Calculated properties

## TiNiAl6 (C2/m)
DFT-PBEsol results
heat of formation: -0.27 eV atom⁻¹

## cobalt (Co) (P6/mmm)
hybrid DFT (HSE06) results
remark: doubtful: the cells may be in different spin or electronic states, so their differences needn't come from the stated change
N(E) within ~0.2 eV of EF: 0.661 states/eV per atom
near-EF spin polarization: -70.59 %

## CoCuNi2 (R-3m)
PBEsol+SOC results
N(E) within ~0.2 eV of EF: 1.091 states/eV per atom
maximum local spin moment: 1.670 μ_B
largest absolute orbital contribution to an atom's magnetic moment: 0.079 μ_B

## Co3Cu4 (R-3m)
MACE-MPA-0 (machine-learned potential) results
elastic stiffness coefficient c44: 58.34 GPa
νH: 0.307

## AsGa3InSb3 (R3m), neutral H at an interstitial site, 32-atom cell
hybrid DFT (HSE06) results
N(E) within ~0.4 eV of EF: 0.096 states/eV per atom

## MnAu5Cu6 (Immm), (001) surface, 5.9 Å film
hybrid DFT (HSE06) results
calculated energy gap: 0.00 eV

## RuPtZnAl (F-43m), neutral Zn-on-Ru antisite, 32-atom cell
hybrid DFT (HSE06) results
N(E) within ~0.4 eV of EF: 0.172 states/eV per atom

## rock-salt HfB (Fm-3m)
DFT-PBEsol results
N(E) within ~0.4 eV of EF: 0.583 states/eV per atom